DFT results

When the (331) surface of ScAu2Al (Fm-3m) is calculated with r2SCAN+rVV10, the surface energy per unit area is 1.41 J/m2.